With HSE06+D3(BJ), we obtain for BiSbSSe2 (P2/m) a ΔE_mix vs. R-3m Bi2SSe2 and R-3m Sb2SSe2 of 0.648 meV/atom.